Calculated properties

Calculations on Y2Ir4Ga3Sn (P-4m2) with DFT-r2SCAN yield an absorption of a small sphere in water (400 to 700 nm) of 16 μm²/μm³ and an absorption of a small sphere in water (700 to 1350 nm) of 5.8 μm²/μm³.
With DFT-r2SCAN, we obtain for BaAg3 (R-3m) an absorption of a small sphere in water (400 to 700 nm) of 37 μm²/μm³ and an absorption of a small sphere in water (700 to 1350 nm) of 6.1 μm²/μm³.
Calculations on Sr3Au8 (Immm) with DFT-r2SCAN yield an absorption of a small sphere in water (400 to 700 nm) of 27 μm²/μm³ and an absorption of a small sphere in water (700 to 1350 nm) of 8.0 μm²/μm³.
With DFT-r2SCAN, we obtain for Ni3BAs (C2/m) an absorption of a small sphere in water (400 to 700 nm) of 16 μm²/μm³ and an absorption of a small sphere in water (700 to 1350 nm) of 4.7 μm²/μm³.
With DFT-r2SCAN, we obtain for In2Ga3Sn2 (P-1) an absorption of a small sphere in water (400 to 700 nm) of 6.9 μm²/μm³ and an absorption of a small sphere in water (700 to 1350 nm) of 1.8 μm²/μm³.
Calculations on SrPtSn2 (P21/m) with DFT-r2SCAN yield an absorption of a small sphere in water (400 to 700 nm) of 19 μm²/μm³ and an absorption of a small sphere in water (700 to 1350 nm) of 9.5 μm²/μm³.
Calculations on Ba2Bi4Sb (I4/mmm) with r2SCAN+rVV10 yield an absorption of a small sphere in water (400 to 700 nm) of 27 μm²/μm³ and an absorption of a small sphere in water (700 to 1350 nm) of 3.1 μm²/μm³.
Calculations on ScZrInGa (P4mm) with DFT-r2SCAN yield an absorption of a small sphere in water (400 to 700 nm) of 14 μm²/μm³ and an absorption of a small sphere in water (700 to 1350 nm) of 6.3 μm²/μm³.
With DFT-r2SCAN, we obtain for CeMgPt (P-62m) an absorption of a small sphere in water (400 to 700 nm) of 23 μm²/μm³ and an absorption of a small sphere in water (700 to 1350 nm) of 5.9 μm²/μm³.
With DFT-r2SCAN, we obtain for Sr2PdPt3Sb4 (P-4m2) an absorption of a small sphere in water (400 to 700 nm) of 25 μm²/μm³ and an absorption of a small sphere in water (700 to 1350 nm) of 6.6 μm²/μm³.
Calculations on LaOs2B2 (Fddd) with DFT-r2SCAN yield an absorption of a small sphere in water (400 to 700 nm) of 12 μm²/μm³ and an absorption of a small sphere in water (700 to 1350 nm) of 4.5 μm²/μm³.
With DFT-r2SCAN, we obtain for LaRhAsO (P4/nmm) an absorption of a small sphere in water (400 to 700 nm) of 12 μm²/μm³ and an absorption of a small sphere in water (700 to 1350 nm) of 8.8 μm²/μm³.
Calculations on NiIrIn2 (P4/mmm) with DFT-r2SCAN yield an absorption of a small sphere in water (400 to 700 nm) of 19 μm²/μm³ and an absorption of a small sphere in water (700 to 1350 nm) of 7.0 μm²/μm³.
Calculations on MnPd7Te2 (I4/mmm) with DFT-r2SCAN yield an absorption of a small sphere in water (400 to 700 nm) of 17 μm²/μm³ and an absorption of a small sphere in water (700 to 1350 nm) of 4.2 μm²/μm³.
With DFT-r2SCAN, we obtain for Ta2NiAl (P4mm) an absorption of a small sphere in water (400 to 700 nm) of 14 μm²/μm³ and an absorption of a small sphere in water (700 to 1350 nm) of 4.8 μm²/μm³.
Calculations on SrMgCu2Si2 (P-3m1) with DFT-r2SCAN yield an absorption of a small sphere in water (400 to 700 nm) of 15 μm²/μm³ and an absorption of a small sphere in water (700 to 1350 nm) of 11 μm²/μm³.
Calculations on Cs3Au2I7 (I4/mmm) with r2SCAN+rVV10 yield an absorption of a small sphere in water (400 to 700 nm) of 20 μm²/μm³ and an absorption of a small sphere in water (700 to 1350 nm) of 18 μm²/μm³.
Calculations on LaMgAl (P63/mmc) with DFT-r2SCAN yield an absorption of a small sphere in water (400 to 700 nm) of 14 μm²/μm³ and an absorption of a small sphere in water (700 to 1350 nm) of 3.3 μm²/μm³.
With r2SCAN+rVV10, we obtain for SrYBi (I4/mmm) an absorption of a small sphere in water (400 to 700 nm) of 9.9 μm²/μm³ and an absorption of a small sphere in water (700 to 1350 nm) of 7.3 μm²/μm³.
With DFT-r2SCAN, we obtain for Zr3Ag2Ga4 (C2/m) an absorption of a small sphere in water (400 to 700 nm) of 13 μm²/μm³ and an absorption of a small sphere in water (700 to 1350 nm) of 4.8 μm²/μm³.
Calculations on Au8Sn3 (C2/m) with DFT-r2SCAN yield an absorption of a small sphere in water (400 to 700 nm) of 15 μm²/μm³ and an absorption of a small sphere in water (700 to 1350 nm) of 3.2 μm²/μm³.
Calculations on CaMg2Ge2 (P4/nmm) with DFT-r2SCAN yield an absorption of a small sphere in water (400 to 700 nm) of 9.6 μm²/μm³ and an absorption of a small sphere in water (700 to 1350 nm) of 10 μm²/μm³.
Calculations on Mg2In5 (C2/c) with DFT-r2SCAN yield an absorption of a small sphere in water (400 to 700 nm) of 3.3 μm²/μm³ and an absorption of a small sphere in water (700 to 1350 nm) of 0.80 μm²/μm³.
With DFT-r2SCAN, we obtain for Sc4In3Si (Pmm2) an absorption of a small sphere in water (400 to 700 nm) of 19 μm²/μm³ and an absorption of a small sphere in water (700 to 1350 nm) of 7.9 μm²/μm³.
Calculations on Sr2Ag (C2/m) with DFT-r2SCAN yield an absorption of a small sphere in water (400 to 700 nm) of 62 μm²/μm³ and an absorption of a small sphere in water (700 to 1350 nm) of 6.6 μm²/μm³.
With DFT-r2SCAN, we obtain for La3Cu4Sn4 (Immm) an absorption of a small sphere in water (400 to 700 nm) of 13 μm²/μm³ and an absorption of a small sphere in water (700 to 1350 nm) of 4.5 μm²/μm³.
Calculations on Ca2YRh9 (R-3m) with DFT-r2SCAN yield an absorption of a small sphere in water (400 to 700 nm) of 13 μm²/μm³ and an absorption of a small sphere in water (700 to 1350 nm) of 3.4 μm²/μm³.
With DFT-r2SCAN, we obtain for EuNi2Ge2 (I4/mmm) an absorption of a small sphere in water (400 to 700 nm) of 22 μm²/μm³ and an absorption of a small sphere in water (700 to 1350 nm) of 8.9 μm²/μm³.
Calculations on Nb2Fe3Ge (P63/mmc) with DFT-r2SCAN yield an absorption of a small sphere in water (400 to 700 nm) of 12 μm²/μm³ and an absorption of a small sphere in water (700 to 1350 nm) of 4.2 μm²/μm³.
Calculations on TbCu2Si2 (I4/mmm) with DFT-r2SCAN yield an absorption of a small sphere in water (400 to 700 nm) of 15 μm²/μm³ and an absorption of a small sphere in water (700 to 1350 nm) of 6.5 μm²/μm³.
With r2SCAN+rVV10, we obtain for FeN2Se2 (C2/m) an absorption of a small sphere in water (400 to 700 nm) of 17 μm²/μm³ and an absorption of a small sphere in water (700 to 1350 nm) of 5.8 μm²/μm³.
Calculations on Ta4RhC2 (Cmcm) with DFT-r2SCAN yield an absorption of a small sphere in water (400 to 700 nm) of 14 μm²/μm³ and an absorption of a small sphere in water (700 to 1350 nm) of 4.2 μm²/μm³.